Computed values

mu-Co6Nb7; MS-B86bl; density of states within about 0.4 eV of the Fermi level: 1.004 states/eV per atom
Pt3Co in C2/m, monoclinic, up-up-down-down magnetic structure; SOGGA11; density of states within about 0.4 eV of the Fermi level: 1.547 states/eV per atom; largest spin moment on one atom: 1.809 μB; energy relative to the parallel start: 188.1 meV per Co atom [lab value: Pt3Co (Cu3Au type, Pm-3m): ordered moment = 1.64 μB (for Co, atomically ordered)]
Sb4Se3 in R-3m, rhombohedral; r²SCAN+D3(BJ); density of states within about 0.4 eV of the Fermi level: 0.100 states/eV per atom
SnSi6C3Ge4 in Cm, -0.75% uniaxial strain along [100]; PBEsol; density of states within about 0.4 eV of the Fermi level: 0.181 states/eV per atom